| crystal | space group | case | method | result | experiment |
|---|---|---|---|---|---|
| AgBaP | P-6m2, hexagonal | under uniaxial strain of -3% in the [0001] direction | HSE06 | computed smallest direct gap 1.447 eV; energy relative to the unstrained cell 6.560 meV/atom; uniaxial stress, positive in tension -2.622 GPa | - |
| K2NiF4-type SnBa2O4 | - | under uniaxial strain of +1% in the [001] direction | r2SCAN | computed smallest direct gap 3.693 eV | - |
| CaGeP2 | I-42d, tetragonal | - | GW (G0W0 from r²SCAN) | computed smallest direct gap 2.364 eV | - |
| A-La2O3 | - | applied [0001]–[11-20] shear of +1.2% | r2SCAN | computed smallest direct gap 4.362 eV | La2O3 (C-form, Ia-3): optical gap = 5.6 eV (film, onset of strong absorption, UV absorption edge) |
| InGa5P5As | P3m1 | - | B3LYP | computed smallest direct gap 2.049 eV | - |
| InKS2 | R3m, rhombohedral | - | HSE06 | computed smallest direct gap 3.068 eV | - |
| ordered In0.5Ga0.25Al0.25As | R3m, rhombohedral | same cell size and shape as In2GaAlP4 | HSE06 | computed smallest direct gap 1.326 eV | - |
| paraelectric Al2BaO4 | - | +1.5% [1-100] uniaxial strain, lateral dimensions fixed | r²SCAN+rVV10 | computed smallest direct gap 4.524 eV | unstrained Al2BaO4 (P63): band gap = 5.8 eV (approximate) |